DFT results

## tetragonal MoO2(101) on top of M'-GdTaO4(001)
r2SCAN+rVV10 results
remark: this method failed a lab check: work of separation
interfacial work of separation: 2.17 J m-2

## rhombohedral ZnTiO3(10-14) on top of monoclinic Cu2GeS3(010)
r2SCAN+rVV10 results
interfacial work of separation: 0.98 J m-2
d_min (film–substrate): 1.83 angstrom
interface dipole Δ: -0.69 eV

## film of CuZn(110) on MoB(112)
r2SCAN+rVV10 results
interfacial work of separation: 3.29 J m-2
work of adhesion Wad (at most 2γ_metal): 3.23 J m-2
contact angle θ: 0 deg
equilibrium interface separation deq: 1.84 angstrom

## Pm-3m NiAl(110) on I4/mmm Bi2O2Te(103)
r2SCAN+rVV10 results
remark: this method failed a lab check: work of separation
interfacial work of separation: 1.38 J m-2